Computed values

At the r2SCAN level, Ti2Ta2N5 (space group C2/m) shows an enthalpy of formation of -1.54 eV atom⁻¹.